Computed values

Ga6P2AsSb3 (P3m1) by hybrid DFT (HSE06) → atomic volume 24.9 Å3/atom
Ag2Cu2TiS4 (I-42m) by PBE0 (remark: without LO-TO splitting) → highest phonon wavenumber at q = 0 (without LO–TO splitting) 428 cm-1
NH4At (Imm2), +2% biaxial strain in the (001) plane by hybrid DFT (HSE06) → calculated bandgap energy 3.81 eV
RbCsZn2As2 (P-3m1) by PET-MAD-S 1.6 (machine-learned potential) → frequency of the highest optical mode at Γ in the computed cell 229.5 cm-1